Relaxed structures from a DFT study of Ca on Zn's site at the intrinsic stacking fault on (111) in ZnS (F-43m)

They can include metastable forms and reference structures, such as a clean host or a free molecule. Learned potentials proposed many of the starting structures, and made any amorphous part.

A guest at one site (CaS96Zn95), relaxed in r2SCAN:
192
Lattice="11.4345 -6.6017 0 0 13.2034 0 0 0 24.9151" pbc="T T T"
Zn 5.721 -3.301 -0.002
Zn 7.625 -0.003 -0.002
Zn 9.526 3.301 -0.002
Zn 0.002 6.605 -0.002
Zn 3.81 6.605 -0.002
Zn 7.622 6.599 -0.002
Zn 3.851 -0.022 0.071
Zn 1.906 3.346 0.071
Zn 11.396 6.579 0.071
S 5.724 -3.303 2.331
S 9.533 -3.303 2.325
S 7.628 -0.005 2.331
S 5.714 3.299 2.325
S 9.523 3.299 2.331
S 0.002 6.608 2.331
S 3.81 6.608 2.331
S 7.619 6.597 2.331
S 1.906 9.907 2.325
S 3.838 -0.015 2.392
S 1.906 3.331 2.392
S 11.409 6.587 2.392
Zn 7.629 -4.406 3.105
Zn 11.433 -4.4 3.122
Zn 5.743 -1.115 3.138
Zn 9.536 -1.103 3.105
Zn 3.814 2.202 3.122
Zn 7.618 2.196 3.105
Zn 1.906 5.53 3.138
Zn 5.711 5.499 3.105
Zn 9.504 5.487 3.138
Zn -0.001 8.809 3.105
Zn 3.813 8.809 3.105
Zn 1.906 12.101 3.122
S 7.626 -4.403 5.438
S 9.533 -1.102 5.438
S 7.621 2.198 5.438
S 5.714 5.5 5.438
S 0 8.806 5.438
S 3.812 8.806 5.438
S 11.433 -4.4 5.454
S 5.729 -1.106 5.463
S 3.814 2.202 5.454
S 1.906 5.514 5.464
S 9.518 5.495 5.463
S 1.906 12.101 5.454
Zn 3.814 -2.201 6.222
Zn 7.635 -2.207 6.225
Zn 1.906 1.1 6.222
Zn 5.719 1.099 6.223
Zn 9.529 1.1 6.21
Zn 0.001 4.403 6.223
Zn 3.811 4.403 6.222
Zn 7.612 4.395 6.225
Zn 11.433 4.401 6.223
Zn 1.906 7.715 6.225
Zn 5.718 7.702 6.21
Zn 9.528 7.701 6.222
S 9.529 1.1 8.542
S 5.718 7.702 8.542
S 9.529 -5.501 8.553
S 3.812 -2.201 8.553
S 7.627 -2.203 8.554
S 1.906 1.1 8.553
S 5.719 1.1 8.553
S 0 4.402 8.553
S 3.812 4.402 8.553
S 7.62 4.399 8.554
S 1.906 7.707 8.554
S 0 11.002 8.553
Zn 9.531 -3.302 9.334
Zn 0 0 9.33
Zn 3.812 0 9.33
Zn 7.626 0.001 9.327
Zn 1.906 3.301 9.33
Zn 5.716 3.3 9.334
Zn 9.528 3.299 9.327
Zn -0.001 6.604 9.327
Zn 3.814 6.604 9.327
Zn 7.621 6.602 9.327
Zn 1.906 9.905 9.334
Zn 5.719 9.9 9.327
S 9.528 -3.3 11.668
S 0.001 0 11.665
S 3.812 0 11.664
S 7.625 0.003 11.662
S 11.432 0 11.662
S 1.906 3.301 11.665
S 5.719 3.302 11.668
S 9.531 3.298 11.661
S 3.816 6.602 11.661
S 7.622 6.605 11.662
S 1.906 9.901 11.668
S 5.716 9.9 11.662
Zn 9.529 -5.503 12.443
Zn 3.813 -2.2 12.443
Zn 7.618 -2.197 12.437
Zn 1.906 1.1 12.446
Zn 5.718 1.099 12.443
Zn 0.001 4.402 12.443
Zn 3.811 4.402 12.443
Zn 7.629 4.405 12.437
Zn 1.906 7.695 12.437
Zn -0.001 11.003 12.443
Zn 9.529 1.1 12.451
Zn 5.718 7.702 12.451
S 9.53 -5.499 14.777
S 3.81 -2.201 14.777
S 7.606 -2.191 14.77
S 1.906 1.1 14.781
S 5.717 1.102 14.777
S 9.529 1.1 14.787
S -0.001 4.399 14.777
S 3.813 4.399 14.777
S 7.64 4.411 14.77
S 1.906 7.682 14.77
S 5.718 7.702 14.787
S 0.003 11.003 14.777
Zn 9.512 -3.291 15.526
Zn 5.735 3.311 15.526
Zn 1.906 9.883 15.526
Zn 0 -0.001 15.555
Zn 3.813 -0.001 15.555
Zn 7.619 0.004 15.562
Zn 11.433 -0.006 15.562
Zn 1.906 3.302 15.555
Zn 9.535 3.302 15.562
Zn 3.814 6.596 15.562
Zn 7.628 6.606 15.562
Zn 5.712 9.904 15.562
S 9.489 -3.278 17.848
S 5.758 3.324 17.848
S 1.906 9.856 17.848
S 0.005 0.003 17.889
S 3.807 0.003 17.889
S 7.612 0.009 17.895
S 11.433 -0.014 17.895
S 1.906 3.295 17.889
S 9.543 3.306 17.895
S 3.814 6.587 17.895
S 7.635 6.611 17.895
S 5.704 9.908 17.895
Zn 11.389 -4.375 18.607
Zn 3.858 2.227 18.607
Zn 1.906 12.05 18.607
Zn 7.612 -4.392 18.669
Zn 5.71 -1.096 18.677
Zn 9.516 -1.095 18.669
Zn 7.635 2.209 18.669
Zn 1.906 5.493 18.677
Zn 5.731 5.507 18.669
Zn 9.537 5.506 18.677
Zn 0.002 8.788 18.669
Zn 3.81 8.788 18.669
S 11.209 -4.271 20.911
S 4.038 2.331 20.911
S 1.906 11.842 20.911
S 5.707 -1.094 21.015
S 9.488 -1.069 21.004
S 11.428 2.15 21.004
S 7.671 2.22 21.004
S 1.906 5.489 21.015
S 5.759 5.532 21.004
S 9.54 5.508 21.015
S 3.819 8.751 21.004
S 7.576 8.822 21.004
Zn 7.611 -2.194 21.794
Zn 11.39 -2.141 21.788
Ca 1.906 1.1 21.81
Zn 5.792 1.109 21.788
Zn 9.529 1.1 21.805
Zn 11.406 4.333 21.788
Zn 7.636 4.408 21.794
Zn 3.857 4.461 21.788
Zn 1.906 7.688 21.794
Zn 5.718 7.702 21.805
Zn 9.455 7.711 21.788
Zn 3.841 10.934 21.788
S 3.817 -2.199 24.128
S 7.625 -2.202 24.129
S 5.719 1.095 24.128
S 9.529 1.1 24.137
S 0.004 4.405 24.128
S 3.808 4.405 24.128
S 7.621 4.4 24.129
S 11.43 4.403 24.128
S 1.906 7.704 24.129
S 5.718 7.702 24.137
S 9.528 7.697 24.128
S 1.906 1.1 24.432
Zn 9.533 -3.303 24.905
Zn 5.714 3.299 24.905
Zn 1.906 9.907 24.905

A guest at one site (CaS96Zn95), relaxed in r2SCAN:
192
Lattice="11.4345 -6.6017 0 0 13.2034 0 0 0 24.9151" pbc="T T T"
Ca 0 0.001 0.007
Zn 7.623 0.001 0.002
Zn 3.811 6.602 0.002
S 5.719 -3.301 2.326
S 9.532 -3.297 2.325
S 3.812 -0.004 2.325
S 7.623 0.001 2.334
S 1.902 3.305 2.325
S 5.715 3.301 2.326
S 9.524 3.303 2.325
S 0 6.605 2.326
S 3.811 6.602 2.334
S 7.622 6.598 2.325
S 1.91 9.905 2.326
S 0 0.001 2.629
Zn 7.626 -4.402 3.103
Zn 5.719 -1.102 3.11
Zn 9.53 -1.097 3.11
Zn 3.808 2.199 3.103
Zn 7.62 2.201 3.11
Zn 1.904 5.505 3.11
Zn 5.715 5.499 3.11
Zn 0 8.807 3.103
Zn 3.815 8.803 3.11
Zn 1.945 -1.122 3.183
Zn 0 2.247 3.183
Zn 9.49 5.48 3.183
S 7.627 -4.402 5.438
S 5.722 -1.104 5.444
S 9.53 -1.093 5.444
S 3.808 2.199 5.438
S 7.616 2.2 5.444
S 1.904 5.509 5.444
S 5.712 5.498 5.444
S 0 8.807 5.438
S 3.818 8.801 5.444
S 1.932 -1.115 5.504
S 0 2.232 5.504
S 9.502 5.487 5.504
Zn 9.527 -5.5 6.233
Zn 7.629 -2.202 6.217
Zn 1.908 1.102 6.233
Zn 5.712 1.097 6.217
Zn 9.527 1.108 6.217
Zn 3.805 4.4 6.217
Zn 1.907 7.709 6.217
Zn 5.722 7.698 6.217
Zn 0 11.001 6.233
Zn 3.836 -2.214 6.25
Zn 0 4.431 6.25
Zn 7.598 4.388 6.25
S 9.527 -5.499 8.565
S 3.822 -2.206 8.575
S 7.626 -2.2 8.551
S 1.908 1.102 8.565
S 5.715 1.099 8.551
S 9.528 1.104 8.551
S 0 4.414 8.575
S 3.809 4.401 8.551
S 7.612 4.396 8.575
S 1.907 7.706 8.551
S 5.719 7.701 8.551
S 0 11.001 8.565
Zn 5.728 -3.306 9.342
Zn 9.529 -3.298 9.338
Zn 0 0.001 9.338
Zn 3.813 0 9.338
Zn 7.623 0.001 9.33
Zn 1.906 3.304 9.339
Zn 5.706 3.295 9.342
Zn 9.527 3.3 9.338
Zn 0 6.615 9.342
Zn 3.812 6.603 9.33
Zn 7.621 6.601 9.339
Zn 1.908 9.902 9.339
S 5.721 -3.302 11.675
S 9.528 -3.3 11.673
S 0 0.001 11.673
S 3.813 0.002 11.673
S 7.623 0.001 11.667
S 1.907 3.302 11.673
S 5.713 3.299 11.675
S 9.529 3.3 11.673
S 0 6.607 11.675
S 3.812 6.602 11.667
S 7.622 6.603 11.673
S 1.906 9.902 11.673
Zn 3.812 -2.2 12.446
Zn 0 4.403 12.446
Zn 7.622 4.401 12.446
Zn 9.529 -5.501 12.452
Zn 7.624 -2.197 12.454
Zn 1.906 1.101 12.452
Zn 5.719 1.099 12.454
Zn 9.526 1.101 12.454
Zn 3.81 4.404 12.454
Zn 1.909 7.703 12.454
Zn 5.716 7.701 12.454
Zn 0 11.003 12.452
S 9.529 -5.501 14.786
S 3.808 -2.198 14.78
S 7.622 -2.198 14.789
S 1.906 1.101 14.786
S 5.719 1.101 14.789
S 9.528 1.099 14.789
S 0 4.398 14.78
S 3.812 4.404 14.789
S 7.626 4.404 14.78
S 1.907 7.701 14.789
S 5.715 7.703 14.789
S 0 11.004 14.786
Zn 5.711 -3.297 15.554
Zn 9.529 -3.3 15.559
Zn 0 0.001 15.562
Zn 3.811 0 15.559
Zn 7.623 0.001 15.57
Zn 1.905 3.302 15.559
Zn 5.723 3.305 15.554
Zn 9.528 3.302 15.559
Zn 0 6.596 15.554
Zn 3.811 6.602 15.57
Zn 7.623 6.602 15.559
Zn 1.906 9.904 15.559
S 5.7 -3.29 17.883
S 9.527 -3.302 17.889
S 0 0.001 17.894
S 3.81 0.003 17.889
S 7.623 0.001 17.903
S 1.907 3.3 17.889
S 5.734 3.311 17.883
S 9.531 3.302 17.889
S 0 6.583 17.883
S 3.811 6.602 17.903
S 7.624 6.604 17.889
S 1.903 9.903 17.889
Zn 7.606 -4.391 18.638
Zn 3.828 2.211 18.638
Zn 0 8.783 18.638
Zn 1.906 -1.1 18.666
Zn 5.712 -1.095 18.674
Zn 9.527 -1.106 18.674
Zn 0 2.202 18.666
Zn 7.629 2.203 18.674
Zn 1.907 5.496 18.674
Zn 5.722 5.507 18.674
Zn 9.528 5.502 18.666
Zn 3.805 8.805 18.674
S 7.583 -4.377 20.96
S 1.901 -1.097 21.001
S 5.706 -1.091 21.007
S 9.527 -1.114 21.007
S 0 2.196 21.001
S 3.852 2.225 20.96
S 7.636 2.207 21.007
S 1.908 5.488 21.007
S 5.729 5.511 21.007
S 9.533 5.505 21.001
S 0 8.756 20.96
S 3.798 8.809 21.007
Zn 9.483 -5.474 21.719
Zn 1.952 1.128 21.719
Zn 0 10.95 21.719
Zn 3.804 -2.195 21.79
Zn 7.61 -2.194 21.781
Zn 5.728 1.11 21.781
Zn 9.531 1.087 21.781
Zn 0 4.393 21.79
Zn 3.825 4.407 21.781
Zn 7.631 4.406 21.79
Zn 1.904 7.689 21.781
Zn 5.706 7.712 21.781
S 9.303 -5.37 24.023
S 2.131 1.231 24.023
S 0 10.743 24.023
S 3.8 -2.193 24.128
S 7.582 -2.169 24.116
S 5.765 1.121 24.116
S 9.522 1.05 24.116
S 0 4.389 24.128
S 3.852 4.433 24.116
S 7.634 4.408 24.128
S 1.912 7.652 24.116
S 5.67 7.723 24.117
Zn 5.705 -3.293 24.906
Zn 9.484 -3.24 24.9
Zn 3.885 0.01 24.9
Zn 9.499 3.233 24.9
Zn 5.729 3.309 24.907
Zn 1.95 3.361 24.9
Zn 0 6.588 24.906
Zn 7.549 6.611 24.9
Zn 1.935 9.835 24.9
